Computed values

At the PBE+U level, CsLi2FeO3 [#59] shows a lattice constant a of 5.915 angstrom, a b lattice parameter of 5.937 angstrom and a lattice parameter c of 7.560 angstrom. According to GGA-PBE, CSi3 [#156] (ε_[0001] = +1%, uniaxial) has a lattice constant a of 3.401 angstrom, a lattice parameter c of 5.961 angstrom, a calculated density of 2.677 g cm⁻³, an average nearest-neighbour interatomic distance of 2.039 angstrom, a shortest bond length from Si to its first coordination sphere of 1.934 angstrom and a longest center-to-vertex distance in the Si coordination polyhedron of 2.378 angstrom.